| formula | space group | theory | remark | result |
|---|---|---|---|---|
| (01-12)-oriented LuI₂ surface | P-3m1 | r²SCAN+D4 | perhaps lowered by a distortion | surface energy 0.2 J/m2 |
| RbAgIn2O4 | P63/mmc | r2SCAN | - | energy of formation -1.5 eV/atom |
| Sr₃NTe | Cmcm | r2SCAN | - | energy of formation -1.1 eV/atom |
| (010)-oriented Cu₃TaSe₂S₂ surface | Pmn2₁ | r2SCAN | - | surface energy 0.1 J/m2 |